Computed values

Crystal, Case, Method, Remark, Log10 of the uptake rate on Ru(0001) over that on SiOCH (150 °C)
"bare Ru(0001) versus methylated amorphous SiO2 (a model of SiOCH), with 2.8 Si-CH3 and 1.4 OH per nm²", "initial uptake of tricarbonyl(trimethylenemethane)ruthenium after the inhibitor acetylacetone (enol) (100 Pa; a layer with a one-molecule gap in each cell wherever it stays), precursor at 10 Pa", transition-state theory on optB88-vdW//r²SCAN+rVV10 (no better than guessing on published processes), "r2SCAN+rVV10 missed its lab check on sticking probabilities; first steps on ideal surfaces, not a film's selectivity; one patch of a glass that a learned potential made; the slab may have a lower form; this approach missed its lab check on selectivity; uptake on Ru(0001) is rough; uptake on SiOCH may be too low", 8.1